According to ωB97X-D3(BJ), gaseous BiF2 (name: bismuth difluoride) has a Bi-F distance (center to ligand) of 2.007 Å and a F-Bi-F angle of 96 degrees.